compound	space group	system	functional	remark	result
Sr2Cu2ZnO2S2	I4/mmm	(101) surface, ending in S over Cu, from the bulk band edges	r²SCAN	-	ionization potential 3.76 eV
TmCo2B2C	I4/mmm	(112) surface, ending in B over TmCo2C	r²SCAN	-	outer atoms move out from slab middle (B) -0.19 Å
LuNi2O4	Fd-3m	-	r²SCAN	-	magnetisation 0.45 T; spin polarisation at Fermi level 100 %
(101)-oriented ThCr2Si2-type Cu2BaS2 surface	-	outermost layer S, subsurface Cu	r²SCAN	-	filled surface states above valence top 0.26 eV; tensile surface stress averaged over directions -0.3 N/m
(100)-oriented orthorhombic perovskite VCaO3 surface	-	outermost layer 2 O, subsurface Ca	r²SCAN	-	outer atoms move out from slab middle (O) -0.09 Å
Sr4Ir0.5Rh0.5O6	R-3c, No. 167	random mixed crystal	r²SCAN	-	volume 14.8 Å³ per atom
(100)-oriented ordered Mg0.75Cd0.25Te surface	P-43m, No. 215	outermost layer half a plane of Mg, subsurface 2 Te	r2SCAN+rVV10	-	surface energy 0.62 J/m²
4H-silicon carbide	P63mc, No. 186	carbon divacancy	HSE06	-	binding energy (positive if they attract) (v_C(-1) + v_C(-1) → v_C–v_C(-2)) 1.93 eV
Be2RbP3O10	C2/c, No. 15	H at an interstitial site	DD-RSH-CAM	-	transition level above valence band (+1/-1) 6.39 eV; transition level below conduction band (+1/-1) 4.42 eV
LiNbO2	R3m	O vacancy, site 3a at 0 0 0.59	r2SCAN with HSE06 band edges	-	zero phonon line (hole capture at charge -1) 1.65 eV; relaxation energy (hole capture at charge -1) 0.27 eV; mean phonon energy (hole capture at charge -1) 52 meV; lower bound on the Huang Rhys factor (hole capture at charge -1) 5.1; classical barrier to nonradiative capture (hole capture at charge -1) 1.79 eV; emission peak if radiative (hole capture at charge -1) 1.38 eV
InAgGeTe4	I-4, No. 82	substitutional Sb on the Ge site	HSE06	further charges may be stable	transition level above valence band (+1/0) 0.84 eV; transition level below conduction band (+1/0) 0.50 eV
hafnium disulfide (HfS2)	Fd-3m, No. 227	substitutional Fe on the Hf site, Δμ at the growth limit of lowest defect ΔH_f	r2SCAN with HSE06 band edges	further charges may be stable	formation energy with Fermi level at valence band top (charge +4) 1.77 eV; formation energy with Fermi level at valence band top (charge +3) 0.93 eV; formation energy with Fermi level at valence band top (charge +1) 1.14 eV; formation energy with Fermi level at valence band top (charge 0) 1.58 eV; formation energy with Fermi level at valence band top (charge -1) 2.14 eV; formation energy with Fermi level at valence band top (charge -2) 3.39 eV
(0001)-oriented GeAs4Te7 surface	P-3m1, No. 164	outermost layer Te, subsurface As, Te and As, from the bulk band edges	r2SCAN+rVV10	-	electron affinity 4.40 eV
delta-SnAu	P63/mmc, No. 194	pair of Au_Sn and Sn_Au antisite defects, charge: 0	r²SCAN	-	energy to exchange two nearby atoms 1.08 eV
tetragonal lanthanum oxyfluoride	-	neutral vacancy on the La sublattice, La-rich growth conditions	r²SCAN	-	formation energy 13.01 eV
In5Bi3S12	C2/m, No. 12	substitutional N on the S site, Wyckoff position 4i (0.19, 0, 0.35), at the chemical potential limit that most favours the defect	r2SCAN with HSE06 band edges	-	formation energy with Fermi level in mid gap 2.76 eV